Calculated properties

formula & system & theory & remark & migration energy of the Zn–vacancy pair on Cu sites along [$\bar{1}$01] [eV] & migration energy of the Zn–vacancy pair on Cu sites along [1$\bar{2}$1] [eV] \\
\hline
Zn diffusion along the coincidence interface of Cu(111) with N-terminated TiN(111) & matched at 4:3 surface cells, rotated by 30°, TiN strained by -2.4% and -2.4% & r2SCAN meta-GGA & this method missed its lab check; an idealized interface & 0.53 & 0.53 \\